First-principles data

1. trigonal Ba3SiSe (P3m1): r2SCAN meta-GGA (remark: doubtful) electron effective mass 0.56 electron masses
2. triclinic Zn4Sn2SiGeN8 (P1): DFT (PBE) electron effective mass 0.14 electron masses
3. orthorhombic HfSn3O8 (C222), biaxially strained by -0.75% in the (001) plane: r2SCAN meta-GGA electron effective mass 0.34 electron masses
4. B4N3P (Amm2): vdW-DF-cx electron effective mass 0.33 electron masses